a-SiO2 (4.1 OH/nm²), reaction O-H* + RuO4 → O-RuO3(OH)* at a full inhibitor layer of 1,2,4-triazole (bound by triazole + OH* → C2H2N3* + H2O; 3.4 per nm²), supercell area of 1.45 nm² / optB88-vdW//r2SCAN+rVV10 (remark: not checked against measurements; one patch of a glass that a learned potential made; the slab has a lower form) / E(adsorbed products) − E(separated reactants) 1.20 eV
wurtzite Al0.75Sc0.25N with Lu on 2.08% of the cation sites, stress-free, one quasi-random Al35Sc12LuN48 cell / LDA / basal-plane static dielectric constant at fixed strain 9.50 / static dielectric constant along c at fixed strain 12.74
SiCl4 on clean InAs(110), coverage 0.64 per nm², reacted: split into SiCl3 (on As) and Cl (on In), 1 Si-Cl bond opened / ωB97M-V//r2SCAN+rVV10 (remark: the same calculation in r2SCAN+rVV10 missed its lab check; other products may be lower) / E_ads for reactive adsorption from the gas phase (negative if exothermic) -1.36 eV
AlN(0001) with 3/4 ML NH2 and 1/4 ML NH3 on the top-layer Al atoms, reaction N-H* + HfCp(NMe2)3 → N-Hf(NMe2)3* + CpH (HfCp(NMe2)3 = (cyclopentadienyl)tris(dimethylamido)hafnium), supercell area of 1.00 nm² / r2SCAN+rVV10 (remark: not checked against measurements; other bonds change too; the gaseous product is hardly bound there; the polar slab has an unscreened field) / E(adsorbed products) − E(separated reactants) 0.74 eV
rocksalt-structured AlN with 12.5% of its cation sites taken by Zn and 12.5% by Hf, zero pressure, one Al36Zn6Hf6N48 SQS / r2SCAN+rVV10 (remark: not checked against measurements) / lattice parameter a 4.160 angstrom
a-Al2O3 (7.2 OH/nm²), tricarbonyl(trimethylenemethane)ruthenium adsorbed on a full inhibitor layer of aniline (bound by aniline + OH* → C6H6N* + H2O; 4.5 per nm²), less one molecule per cell,, supercell area of 1.11 nm² / HSE06-D3(BJ)//r2SCAN+rVV10 (remark: not checked against measurements; one patch of a glass that a learned potential made; the slab has a lower form) / adsorption energy for molecular (undissociated) adsorption, negative if favorable -0.54 eV
gas-phase reaction CH3C(O)OH + cyclo[OSiH2OSiH2OSiH2] → CH3C(O)OSiH2OSiH2OSiH2OH, second reactant: a molecular model of a siloxane ring of three Si; surface modeled: silica / ωB97M-V//ωB97X-D3(BJ) (remark: not checked against measurements) / molar reaction enthalpy Δ_rH at T = 298 K -25.8 kJ/mol / ΔG_rxn (100 °C, 1 bar) 28.9 kJ/mol / ΔG_rxn (200 °C, 1 bar) 43.9 kJ/mol / ΔG_rxn (300 °C, 1 bar) 58.8 kJ/mol / ΔG_rxn (400 °C, 1 bar) 73.4 kJ/mol
amorphous InGaZnO4 quenched at 270 K/ps, O atom (bonded to 3 In and 1 Ga; 2.61 Å from the defect) at interstitial H (charge -1; as a hydroxyl; nearest metals Ga at 2.2 Å, In at 2.6 Å, In at 2.6 Å, Zn at 2.9 Å and In at 3.4 Å) / r2SCAN (remark: such values missed their lab check; a learned potential made the glass; it may ionize in a larger cell; metals trap two of the electrons, and in HSE06 such forms are almost never as stable as charge +1) / ¹⁷O NMR quadrupolar coupling parameter C_Q -1.79 MHz / asymmetry parameter of the nuclear quadrupole interaction 0.73
mercury (Hg) (R-3m, #166), after r2SCAN structural relaxation / LAK + Boltzmann transport with a constant mean free path (remark: not checked against measurements; the lattice has imaginary phonons at 295 K in one or more functionals) / orbital magnetoresistance with the field perpendicular to the current (three-axis average, field × mean free path = 100 T nm) 0.48 % / orbital magnetoresistance with the field perpendicular to the current (three-axis average, field × mean free path = 1000 T nm) 23 % / orbital Δρ_∥/ρ_0 averaged over three axes at Bℓ = 100 T·nm 0.39 % / orbital Δρ_∥/ρ_0 averaged over three axes at Bℓ = 1000 T·nm 17 %
amorphous InGaZnO_x (In/Ga/Zn molar ratio 1/1/4), O atom (bonded to 2 In and 2 Zn; 2.72 Å from the defect) at an O vacancy holding two H (charge +2; as one H on metal and a hydroxyl; the missing O was bonded to 1 In and 3 Zn; nearest metals Zn at 1.9 Å, Zn at 2.0 Å, Zn at 2.4 Å, In at 2.6 Å and Ga at 3.1 Å) / LAK on r2SCAN geometries (remark: such values missed their lab check; a learned potential made the glass) / ¹⁷O NMR quadrupolar coupling parameter C_Q 2.08 MHz
amorphous InGaZnO_x (In/Ga/Zn molar ratio 5/1/3), O atom (bonded to 3 In and 2 Zn at 2.10 to 2.49 Å), defect-free, melt-quenched sample 2 / r2SCAN with semicore states (remark: such values missed their lab check; a learned potential made the glass) / ¹⁷O NMR quadrupolar coupling parameter C_Q 1.31 MHz
gas-phase reaction Rh(acac)(C4H6) → Rh(acac) + butadiene, C4H6: butadiene, acac: acetylacetonato / a collision-limit estimate on ωB97M-V//PBE0-D3(BJ) (remark: not checked against measurements; unsure, as CCSD(T) disagrees; spin-contaminated; a ground state's spin is unsure) / common logarithm of an upper bound on the high-pressure-limit rate constant in s⁻¹ at 200 °C -11.4 / common logarithm of an upper bound on the high-pressure-limit rate constant in s⁻¹ at 300 °C -5.9 / common logarithm of an upper bound on the high-pressure-limit rate constant in s⁻¹ at 400 °C -2.1
wurtzite gallium nitride (P63mc, #186), pair made of a substitutional tin impurity at the gallium site and a gallium vacancy, total magnetic moment 1 μB for q = -1 and 0 μB for q = -2 / r2SCAN / mass-weighted displacement ΔQ between charge states -1 and -2 1.42 amu^½ Å / maximum atomic displacement between charge states -1 and -2 0.09 angstrom
Si(001)-(2×1):H surface (termination intact outside the sites involved), gain peak (mostly the symmetric Si-H stretch of SiH3 bonded to Ge) in the infrared difference spectrum (after less before, reacting groups only, field normal to the surface, 20 cm-1 line width) of the step SiH4(g) → SiH3* + H* (at the two atoms of one dimer (bare Ge and bare Ge)), simulation cell of 2.4 nm² / r2SCAN+rVV10 (remark: the product may have lower forms) / ν̃_harm 2203 cm-1
amorphous InGaO_x (In/Ga = 3/1), O atom (bonded to 2 In and 1 Ga; 3.25 Å from the defect) at an O vacancy (charge 0; the missing O was bonded to 1 In and 2 Ga; nearest metals Ga at 1.6 Å, Ga at 1.9 Å, In at 2.0 Å, Ga at 3.2 Å and In at 3.2 Å) / LAK on r2SCAN geometries (remark: such values missed their lab check; a learned potential made the glass) / ¹⁷O NMR quadrupolar coupling parameter C_Q 3.88 MHz
the reaction Ta(N(CH3)2)(NH2)* + H* → Ta(NH2)* + HN(CH3)2* on N-terminated ε-TaN(10-11) / RPBE//rev-vdW-DF2 (remark: this method puts whole depositions too far uphill) / ΔE_rxn (species adsorbed separately) 0.87 eV
ScCp2Cl adsorbed on Sc/Si-terminated ScSi(010) (axes c < a < b) / rev-vdW-DF2 / smallest bond length between Sc of the adsorbate and Si of the surface 2.89 angstrom / d_min(Sc_ads-Sc_surf) 3.45 angstrom / smallest bond length between C of the adsorbate and Sc of the surface 2.54 angstrom / smallest bond length between H of the adsorbate and Sc of the surface 2.12 angstrom / smallest bond length between Cl of the adsorbate and Sc of the surface 2.48 angstrom / max. Sc-C bond length (adsorbate) 2.61 angstrom
Sr-doped monoclinic ZrO2 (P21/c) with Sr on 6.25% of cation sites and charge-compensating vacancies on 3.12% of O sites, +2% biaxial strain relative to the polar phase's (001) plane, lowest-energy orientation for this phase, one Zr30Sr2O62 SQS cell / r2SCAN+rVV10 (remark: not checked against measurements; the monoclinic phase is strongly distorted) / pseudocubic short-axis length 5.168 angstrom / length of the middle pseudocubic axis 5.172 angstrom / long-axis lattice parameter of the pseudocubic cell 5.399 angstrom
trimolybdenum silicide (Mo3Si) (Pm-3n, #223), off-center F_Si / r2SCAN + defect scattering theory (remark: not checked against measurements) / Δρ_0/c in the dilute limit 14.7 μΩ cm per at.%
reaction Rh(acac)3* → Rh(acac)2* + acac* on Si-terminated MnP-type RhSi(011) (axes b < a < c), acac: acetylacetonate / r2SCAN+rVV10//rev-vdW-DF2 (remark: the same calculation in rev-vdW-DF2 missed its lab check; the path may rise further; only an estimate, as no saddle converged) / reaction barrier measured from the adsorbed reactant 0.57 eV / transition-state energy referenced to the vapour-phase reactant -1.53 eV
Al2O3/Rh(100) interface with fcc Rh and a thin melt-quenched Al2O3 layer, layer areal density 52 atoms/nm², average of 2 samples, 116 Å² in-plane cell / r2SCAN (remark: not checked against measurements; a learned potential made the layer) / fraction of reflected electrons with conserved in-plane wavevector 0.48 / fraction of electrons reflected into a different band 0.42
dissociative ionization of gaseous GaH(NH3) to GaH⁺ + NH3 + 2e⁻ by electron impact / r2SCAN-D4//ωB97X-D3(BJ) (remark: not checked against measurements) / thermodynamic energy threshold E_thr at 0 K 8.81 eV
formation of the NiI⁺/H⁻ ion pair in electron collisions with free NiHI molecules / CCSD(T)//ωB97X-D3(BJ) (remark: not checked against measurements; a ground state's spin is unsure) / thermodynamic energy threshold E_thr at 0 K 10.09 eV
CHCHCHCHCHCO* → CCHCHCHCHCO* + H* on Rh(111) / RPBE//rev-vdW-DF2 / reaction barrier measured from the adsorbed reactant 0.37 eV
a-HfO2 (6.7 OH/nm²), reaction [C4H10O3P]H* + Hf(MeCp)2Me(OMe) → [C4H10O3P]Hf(MeCp)2(OMe)* + CH4 (Hf(MeCp)2Me(OMe) = methoxo(methyl)bis(methylcyclopentadienyl)hafnium) at a full inhibitor layer of butylphosphonic acid (bound by BuPO3H2 + OH* → PC4H10O3* + H2O; 3.3 per nm²), supercell area of 1.19 nm² / r2SCAN+rVV10 (remark: not checked against measurements; one patch of a glass that a learned potential made; other bonds change too) / E(adsorbed products) − E(separated reactants) -1.19 eV / E(separated products) − E(separated reactants) -2.00 eV
the gas-phase dissociation LaCl3(NCMe)⁻ → LaCl2(NCMe)⁻ + Cl, NCMe: acetonitrile / ωB97M-V//ωB97X-D3(BJ) (remark: not checked against measurements) / ΔE of dissociation at 0 K 4.51 eV
capture of a free electron by vapor-phase CoCl2(OH) with dissociation to CoCl2⁻ + OH / ωB97M-V//ωB97X-D3(BJ) (remark: not checked against measurements; unsure, as CCSD(T) disagrees) / thermodynamic energy threshold E_thr at 0 K -0.81 eV
a-TiO2 (4.1 OH/nm²), reaction O-[C3H9Si]* + MoCl5 → O-MoCl4* + [C3H9Si]Cl at a full inhibitor layer of (dimethylamino)trimethylsilane (bound by SiMe3(NMe2) + H* → SiC3H9* + C2H7N; 3.4 per nm²), less one molecule per cell,, supercell area of 1.46 nm² / HSE06-D3(BJ)//r2SCAN+rVV10 (remark: not checked against measurements; from a constrained structure, not a true saddle; one patch of a glass that a learned potential made; the true top may be higher) / E_TS relative to the separated reactants -0.98 eV / barrier height measured from the adsorbed state 0.08 eV
Mo(CO)5 adsorbed on the Mo (110) facet / optB88-vdW//rev-vdW-DF2 (remark: the same calculation in rev-vdW-DF2 missed its lab check) / formation energy taking Mo(s), CH4(g), H2O(g) and H2(g) as the reference states 4.55 eV
amorphous InGaZnO_x (In/Ga/Zn molar ratio 3/1/1), Ga atom (neighbours O at 1.79, 1.81 and 1.82 Å; nearest metal Zn at 2.89 Å; 1.99 Å from the defect) at an O vacancy (charge +1; the missing O was bonded to 2 In and 1 Ga; nearest metals In at 1.7 Å, Ga at 2.0 Å, In at 2.3 Å, In at 3.0 Å and In at 3.4 Å) / LAK on r2SCAN geometries (remark: not checked against measurements; a learned potential made the glass; it may ionize in a larger cell; the isotropic part lacks core polarization; this form is never the stable one in HSE06) / ⁶⁹Ga isotropic hyperfine coupling constant 464 MHz / gallium-69 principal hyperfine value of least magnitude 422 MHz / ⁶⁹Ga hyperfine principal value (intermediate in magnitude) 425 MHz / largest-magnitude principal component of the gallium-69 hyperfine interaction 546 MHz
Ir(CH2CHCH2)(CO) dissociation into Ir(CO) and CH2CHCH2 on the Si-terminated (011) surface of IrSi (lattice axes b < a < c) / r2SCAN+rVV10//rev-vdW-DF2 (remark: this method puts whole depositions too far uphill) / ΔE_rxn (species adsorbed separately) -0.11 eV
gaseous P(OEt)⁺, doublet, cation of: ethoxophosphorus / ωB97X-D3(BJ) / P Hirshfeld charge 0.69 e / partial charge of the coordinated ethoxy group in the Hirshfeld scheme 0.31 e / spin population (Hirshfeld) of the phosphorus atom 0.84 / net Hirshfeld spin of the OC2H5 fragment 0.16